Calculated properties

SiO$_2$ (amorphous, dried, strained and exposed Si, free OH: 1.4/nm²), C atom (bonded to H, O and C) of intact adsorbed benzaldehyde, coverage 0.69 × 10¹⁴ cm⁻² by r2SCAN+rVV10 (remark: one small patch, and a learned potential made the glass; the surface is metastable, as it has a lower form; at best metastable, as a reacted form is lower) → bond length C-H 1.09 Å, bond length C-O 1.26 Å, bond length C-C 1.43 Å, height above the adsorbate-free surface's top heavy atom 0.0 Å
adsorbate-free Ru(0001), C atom (bonded to H, 2 C and Hf; one of 5 alike) of intact adsorbed HfCp2Me2, coverage 0.99 × 10¹⁴ cm⁻² by r2SCAN+rVV10 (remark: at best metastable, as a reacted form is lower) → bond length C-H 1.08 Å, bond length C-C 1.41 Å, bond length C-Hf 2.51 Å, height above the adsorbate-free surface's top heavy atom 5.9 Å
aminated monoclinic HfO2(001), with 3.8 bridging NH2 and 3.8 bridging OH per nm², C atom (bonded to 3 H and C) of intact adsorbed acetic acid, coverage 0.95 per nm² by r2SCAN+rVV10 (remark: the surface is metastable, as it has a lower form; at best metastable, as a reacted form is lower; a bond of the surface opens) → bond length C-H 1.09 Å, bond length C-C 1.52 Å, height above the adsorbate-free surface's top heavy atom 2.0 Å
β-Si$_3$N$_4$(0001) (6.0 NH$_2$/nm², 6.0 NH/nm²), C atom (in C5H5Mg; bonded to H, 2 C and Mg; one of 2 alike) of the adsorbed product of the step N-H* + MgCp2 → N-Mg(C5H5)* + CpH, coverage 0.67 × 10¹⁴ cm⁻² by r2SCAN+rVV10 (remark: the product may have lower forms) → bond length C-H 1.08 Å, shortest bond length C-C 1.41 Å, longest bond length C-C 1.44 Å, bond length C-Mg 2.33 Å, height above the adsorbate-free surface's top heavy atom 2.1 Å
unpassivated silicon (100) in the p(2×2) tilted-dimer structure, C atom (bonded to 3 H and Al; one of 2 alike) of intact adsorbed AlMe2Cl, coverage 0.85 × 10¹⁴ cm⁻² by r2SCAN+rVV10 (remark: partly dissociated, with a bond stretched by over 18%; at best metastable, as a reacted form is lower) → bond length C-H 1.09 Å, bond length C-Al 1.95 Å, height above the adsorbate-free surface's top heavy atom 3.1 Å
amorphous Al$_2$O$_3$ surface at a coverage of 7.2 F atoms per nm², C atom (bonded to 3 H and C; C-C 1.53 Å) of intact adsorbed AlEt3, coverage 0.90 × 10¹⁴ cm⁻² by r2SCAN+rVV10 (remark: one small patch, and a learned potential made the glass; the surface is metastable, as it has a lower form; partly dissociated, with a bond stretched by over 18%; a bond of the surface opens) → bond length C-H 1.09 Å, height above the adsorbate-free surface's top heavy atom 1.5 Å
(111) surface of iridium with 25% of its fcc hollows occupied by oxygen in a 2×2 superstructure, C atom (in CH3Cl2Si; bonded to 3 H and Si) of reacted SiMeCl3 (split into CH3Cl2Si (on Ir and O) and Cl (on Ir)), coverage 0.98 × 10¹⁴ cm⁻² by r2SCAN+rVV10 (remark: other products may be lower) → bond length C-H 1.09 Å, bond length C-Si 1.84 Å, height above the adsorbate-free surface's top heavy atom 2.6 Å